Computed values

1. SiH₂Cl/Mo(321): rev-vdW-DF2 (remark: some starts fell apart, so it may be short-lived) shortest bond from adsorbate Si to surface Mo 2.50 Å, shortest bond from adsorbate H to surface Mo 1.88 Å, Si-H bond length within the adsorbate 1.68 Å, Si-Cl bond length within the adsorbate 2.13 Å